Calculated properties

cubic TiN(100) on wurtzite-stannite Cu2CdSiS4(010) by r²SCAN+rVV10 -> minimum interfacial distance 1.95 Å, interfacial dipole shift -1.03 eV
Pm-3m RuAl(100) on Fm-3m Al(100), fit 2 by r²SCAN+rVV10 -> interfacial work of separation 4.93 J m⁻², minimum interfacial distance 2.39 Å, work function difference (RuAl minus Al) 0.181 eV
tetragonal ZnSiAs2(100) on a monoclinic Al2O3(100) substrate by r²SCAN+rVV10 with HSE06 band edges -> VBO (ZnSiAs2 − Al2O3) 2.25 eV, CBO (ZnSiAs2 − Al2O3) -2.70 eV
trigonal Ge2Sb2Te5(0001) on cubic BaF2(111) by r²SCAN+rVV10 -> interfacial work of separation 0.301 J m⁻², minimum interfacial distance 3.50 Å, interfacial dipole shift 0.0881 eV
LiPuAs2 [P2_1/m, no. 11] by r2SCAN meta-GGA -> ΔEf -1.01 eV per atom
cubic Ir(110)/orthorhombic perovskite YScO3(100) Schottky contact by r²SCAN+rVV10 with HSE06 band edges (remark: this method failed a lab check: a barrier's change between two metals on one substrate) -> Schottky barrier Φn 3.15 eV, Schottky barrier Φp 3.15 eV
stannite-type Cu2CdGeTe4(110) on zinc-blende BN(110) by r²SCAN+rVV10 -> interfacial work of separation 0.411 J m⁻², minimum interfacial distance 2.11 Å, interfacial dipole shift -0.0901 eV
α-Co2Si(100) on monoclinic BiO2(111) by r²SCAN+rVV10 -> minimum interfacial distance 1.64 Å, interfacial dipole shift -1.56 eV